First-principles data

formula & space group & system & functional & remark & result & observed \\
\hline
NaInSeTe(100) slab & C2/m, no. 12 & 8.0-Å-thick slab & HSE06@PBE & - & calculated band gap 2.63 eV & - \\
ordered Mg0.5Cd0.5S(11-20) slab & P3m1, no. 156 & 4.1-Å-thick slab & r2SCAN & - & calculated smallest direct gap 3.404 eV & - \\
tetragonal WSi2(001) slab & - & 15.7-Å-thick slab & PBEsol & - & density of states within about 0.2 eV of the Fermi level 0.399 states/eV per atom & - \\
ordered Al0.5Ga0.5As & P-4m2, no. 115 & - & HSE06@PBE & - & calculated smallest direct gap 1.575 eV & - \\
ordered W0.5Mo0.5S0.75Se1.25 & P3m1, no. 156 & substitutional Cr impurity at the W site (site 2 of 2), 25% Cr-doped & rVV10 & doubtful & lattice constant a 3.288 Å; lattice constant c 25.67 Å; mean distance from the doped site to its 6 nearest neighbours 2.421 Å; change in volume per atom -1.063 % & - \\
In2Al3GaSb2As4 & C2, no. 5 & - & PET-OMAD-S+D3(BJ) (machine-learned potential) & - & volume 25.6 Å³ per atom & - \\
TiSiCO6 & P2, no. 3 & - & SevenNet-l3i5 (machine-learned potential) & - & highest zone-centre vibration of the computed cell 1186 cm⁻¹ & - \\
α-GaTe & - & - & GLLB-SC & - & hole mass (harmonic mean over directions) 0.376 m_e & hole mass 1.34 m_e (monoclinic) \\
In2AlPSb2(010) slab & Cm, no. 8 & 8.8-Å-thick slab & LDA & - & ionization energy 5.11 eV & - \\
In2ScGaO6 & R3, no. 146 & neutral Sc monovacancy, 40-site supercell & PBE & - & net spin moment of the cell 3 μB; largest spin moment on one atom 0.452 μB & - \\
ordered Zr0.5Ti0.5Si(010) slab & Pmc21, no. 26 & 15.5-Å-thick slab & LDA & - & work function 3.98 eV & - \\
ordered Nb0.5Ta0.5C(110) slab & P4/mmm, no. 123 & 6.7-Å-thick slab & PBE & - & density of states within about 0.2 eV of the Fermi level 0.416 states/eV per atom & - \\